{"formula": "InP (001) (2x4 mixed-dimer reconstruction, otherwise clean)", "case": "reaction C(CH3)3* → H* + CH2C(CH3)2(g) (β-hydride elimination; the group's β H atom goes to a surface P atom that is bonded to its site) at the two atoms of one dimer (In-C(CH3)3 and bare P), 2.77 nm² supercell", "xc": "rev-vdW-DF2//r2SCAN+rVV10", "remark": "not checked against measurements", "reaction energy (to the separated products) [eV]": 0.55, "reaction energy (to the adsorbed products, before desorption) [eV]": -0.04, "desorption energy of the gaseous product [eV]": 0.59}
{"formula": "SiO2 (amorphous, surface OH: 4.1 nm⁻²)", "case": "band of the symmetric C-H stretch of CH3 bonded to C (one mode per cell) at the reacting site after the step O-H* + O-Si(nPr)Cl2* → (O)2Si(nPr)Cl* + HCl (earlier: Si(nPr)Cl3 binds at O-H and loses Cl as HCl), 1.5 nm² surface cell", "xc": "PBEsol", "remark": "such values missed their lab check in r2SCAN+rVV10; one small patch, and a learned potential made the glass; the product may have lower forms", "harmonic wavenumber [cm-1]": 2946}
{"formula": "InGaZnO4", "sg": "P2/m", "case": "complex of the gallium vacancy and an aluminum-on-zinc substitution, cation-ordered cell, M = 1 μB at charge +1, M = 0 μB at charge 0", "xc": "HISS", "remark": "one charge is never the lowest (negative U); such barriers missed their lab check, and real ones can be far lower", "classical capture barrier from the configuration-coordinate curves (electron capture at charge +1) [eV]": 0.01, "Marcus capture barrier (electron capture at charge +1) [eV]": 0.01, "Marcus capture barrier (hole capture at charge 0) [eV]": 0.05}
{"formula": "monoclinic ZrO2", "sg": "P21/c", "case": "complex of a tantalum-on-zirconium substitution and an aluminum-on-zirconium substitution, charge +1, spin 1/2, about C1 symmetry, nucleus: O with 3 Zr at 2.04 to 2.19 Å, 2.78 Å from the atom with the most spin", "xc": "DD-PBE0 on HSE06 geometries", "remark": "a lower, rearranged state exists", "isotropic ¹⁷O hyperfine coupling a [MHz]": -7.78, "axial ¹⁷O hyperfine coupling b (A∥ = a + 2b) [MHz]": -7.36, "quadrupole coupling eQVzz/h of ¹⁷O [MHz]": 1.13, "net spin on the atom (in its Voronoi cell) [electrons]": 0.041}